DFT results

CuBiS2 (space group I-42d); BEEF-vdW; formation energy from the elements: -0.2 eV atom⁻¹; vs expt.: CuBiS2 (Pnma): formation enthalpy = -138.2 kJ/mol (298 K, EMF)